monoclinic Li5CoO4 (lithium cobalt oxide) in C2 was studied in r2SCAN meta-GGA, where its total magnetic moment per atom equals 0.00 μ_B/atom.
Within r²SCAN+U+rVV10, TiBr2 in Fd-3m is found to have a total magnetic moment per atom of 0.00 μ_B/atom.
Within GGA-PBE, tetragonal TlSr2I5 (thallium strontium iodide) in I4cm is found to have a total magnetic moment per atom of 0.00 μ_B/atom.
monoclinic Cl4Hf3S2Te2 in P2 was studied in HSEsol, where its total magnetic moment per atom equals 0.00 μ_B/atom.
Within r²SCAN+rVV10, tetragonal K4CdZnS4 (potassium cadmium zinc sulfide) in I-4 is found to have a total magnetic moment per atom of 0.00 μ_B/atom.
Within DFT-LDA, tetragonal CMn3Si in I4/mcm is found to have a total magnetic moment per atom of 0.19 μ_B/atom.
Rb5IO6 in C2/m was studied in r2SCAN meta-GGA, where its total magnetic moment per atom equals 0.00 μ_B/atom.
Within r²SCAN+U, orthorhombic Fe3VO6 (iron vanadium oxide) in Pna21 is found to have a total magnetic moment per atom of 0.30 μ_B/atom.
Within r2SCAN meta-GGA, hexagonal AsB4Hf3 in P-6m2 is found to have a total magnetic moment per atom of 0.00 μ_B/atom.
Within GGA-PBE, orthorhombic LiMnFeO4 (lithium manganese iron oxide) in Imma is found to have a total magnetic moment per atom of 0.29 μ_B/atom.
Within GGA-PBE, tetragonal Fe3Co intermetallic in P4/mmm is found to have a total magnetic moment per atom of 2.32 μ_B/atom. Experiment gives Fe3Co (phase not stated) a saturation moment per atom of 2.5 μB (approximate peak value of Fe-Co alloys near this composition).
Within r2SCAN meta-GGA, tetragonal BaCaTc2O6 (barium calcium technetium oxide) in I4/mcm is found to have a total magnetic moment per atom of 0.00 μ_B/atom.